Calculated properties

[DFT (r2SCAN)] TiW2N in P4/nmm: energy of formation = -0.81 eV/atom